| crystal | space group | method | result |
|---|---|---|---|
| BaMg2Zn | Cmcm | DFT-r2SCAN | electric field gradient V_zz at Ba 8.53 ×10²¹ V/m²; asymmetry parameter η of the Ba EFG tensor 0.31; magnitude of the Ba quadrupole coupling constant 48.7 MHz; highest Ba NQR frequency 24.7 MHz; electric field gradient V_zz at Mg 1.02 ×10²¹ V/m²; asymmetry parameter η of the Mg EFG tensor 0.41 |
| Cs2RbScF6 | #87 | DFT-r2SCAN | electric field gradient V_zz at Cs -3.02 ×10²¹ V/m²; asymmetry parameter η of the Cs EFG tensor 0.00; magnitude of the Cs quadrupole coupling constant 0.251 MHz; highest Cs NQR frequency 0.054 MHz; electric field gradient V_zz at Rb 0.27 ×10²¹ V/m²; asymmetry parameter η of the Rb EFG tensor 0.00 |
| TlSrAcBr6 | #163 | r2SCAN+rVV10 | electric field gradient V_zz at Ac 7.05 ×10²¹ V/m²; asymmetry parameter η of the Ac EFG tensor 0.00; electric field gradient V_zz at Br -7.03 ×10²¹ V/m²; asymmetry parameter η of the Br EFG tensor 0.46; magnitude of the Br quadrupole coupling constant 52.5 MHz; highest Br NQR frequency 27.1 MHz |
| stannite-type Cu2ZnSiTe4 | - | r2SCAN+rVV10 | electric field gradient V_zz at Cu -0.99 ×10²¹ V/m²; asymmetry parameter η of the Cu EFG tensor 0.00; magnitude of the Cu quadrupole coupling constant 5.27 MHz; highest Cu NQR frequency 2.63 MHz; electric field gradient V_zz at Zn 1.32 ×10²¹ V/m²; asymmetry parameter η of the Zn EFG tensor 0.00 |
| YSc2Ru | #71 | DFT-r2SCAN | electric field gradient V_zz at Ru 8.24 ×10²¹ V/m²; asymmetry parameter η of the Ru EFG tensor 0.69; magnitude of the Ru quadrupole coupling constant 91.6 MHz; highest Ru NQR frequency 25.5 MHz |
| LaZn2Sn2 | I4/mmm | DFT-r2SCAN | electric field gradient V_zz at La 5.33 ×10²¹ V/m²; asymmetry parameter η of the La EFG tensor 0.00; magnitude of the La quadrupole coupling constant 26.5 MHz; highest La NQR frequency 5.68 MHz; electric field gradient V_zz at Zn -1.59 ×10²¹ V/m²; asymmetry parameter η of the Zn EFG tensor 0.00 |
| Sr3ZnAl3Ge2 | #189 | DFT-r2SCAN | electric field gradient V_zz at Sr 3.53 ×10²¹ V/m²; asymmetry parameter η of the Sr EFG tensor 0.11; magnitude of the Sr quadrupole coupling constant 26.0 MHz; highest Sr NQR frequency 4.34 MHz; electric field gradient V_zz at Zn 0.20 ×10²¹ V/m²; asymmetry parameter η of the Zn EFG tensor 0.00 |
| TlCu2ZrF8 | #12 | r2SCAN+U | electric field gradient V_zz at Tl -11.9 ×10²¹ V/m²; asymmetry parameter η of the Tl EFG tensor 0.01; electric field gradient V_zz at Cu 9.68 ×10²¹ V/m²; asymmetry parameter η of the Cu EFG tensor 0.39; magnitude of the Cu quadrupole coupling constant 51.5 MHz; highest Cu NQR frequency 26.4 MHz |